Simulation summary

| Crystal | Symmetry | Method | Volume [A^3/atom] |
|---|---|---|---|
| Bi2Te | P-3m1 | GFN1-xTB (tight binding) | 32 |